zinc-blende CdTe [F-43m], Hf on Cd's site, charge +2, atom: Te with 1 Hf at 2.75 Å and 3 Cd at 2.98 to 2.99 Å, 2.8 Å from the defect
functional: r2SCAN
Bader charge of Te (ground state): -0.78 e
change in the Bader charge of Te (from the perfect crystal): -0.18 e